DFT results

Crystal & Space group & Functional & Result \\
\hline
LiCuP$_{3}$O$_{9}$ & #2 & r2SCAN+U & Bader volume averaged over Li sites 3.3 Å^3; Bader volume averaged over Cu sites 9.2 Å^3; Bader volume averaged over P sites 2.8 Å^3; Bader volume averaged over O sites 15.6 Å^3 \\
Ti6In2CO & Fm-3m & DFT-r2SCAN & Bader volume averaged over Ti sites 11.8 Å^3; Bader volume averaged over In sites 27.6 Å^3; Bader volume averaged over C sites 14.0 Å^3; Bader volume averaged over O sites 10.3 Å^3 \\
Ti$_{5}$Ga$_{6}$ & #71 & DFT-r2SCAN & Bader volume averaged over Ti sites 12.0 Å^3; Bader volume averaged over Ga sites 19.3 Å^3 \\
BaRh$_{2}$Zn$_{2}$ & #139 & DFT-r2SCAN & Bader volume averaged over Ba sites 24.7 Å^3; Bader volume averaged over Rh sites 21.9 Å^3; Bader volume averaged over Zn sites 16.5 Å^3 \\
ThSiS & #139 & DFT-r2SCAN & Bader volume averaged over Th sites 20.7 Å^3; Bader volume averaged over Si sites 21.5 Å^3; Bader volume averaged over S sites 23.7 Å^3 \\
BaCo$_{2}$Ga$_{9}$ & #191 & DFT-r2SCAN & Bader volume averaged over Ba sites 26.5 Å^3; Bader volume averaged over Co sites 13.5 Å^3; Bader volume averaged over Ga sites 17.4 Å^3 \\
half-Heusler HfRuSb & - & DFT-r2SCAN & Bader volume averaged over Hf sites 15.0 Å^3; Bader volume averaged over Ru sites 22.0 Å^3; Bader volume averaged over Sb sites 25.0 Å^3 \\
Ba$_{2}$Ta$_{3}$WO$_{12}$ & #166 & r2SCAN+U & Bader volume averaged over Ba sites 29.7 Å^3; Bader volume averaged over Ta sites 8.9 Å^3; Bader volume averaged over W sites 9.6 Å^3; Bader volume averaged over O sites 15.1 Å^3 \\
SrYB12 & P4/mmm, tetragonal & DFT-r2SCAN & Bader volume averaged over Sr sites 16.4 Å^3; Bader volume averaged over Y sites 15.3 Å^3; Bader volume averaged over B sites 9.1 Å^3 \\
manganese diselenide & #64 & r2SCAN+rVV10 & Bader volume averaged over Mn sites 10.2 Å^3; Bader volume averaged over Se sites 27.0 Å^3 \\
TbCOB & #8 & DFT-r2SCAN & Bader volume averaged over Ca sites 11.8 Å^3; Bader volume averaged over Tb sites 14.2 Å^3; Bader volume averaged over B sites 1.6 Å^3; Bader volume averaged over O sites 15.7 Å^3 \\
BaYCoMnO$_{5}$ & #8 & r2SCAN+U & Bader volume averaged over Ba sites 21.8 Å^3; Bader volume averaged over Y sites 12.0 Å^3; Bader volume averaged over Co sites 9.4 Å^3; Bader volume averaged over Mn sites 9.2 Å^3; Bader volume averaged over O sites 12.6 Å^3 \\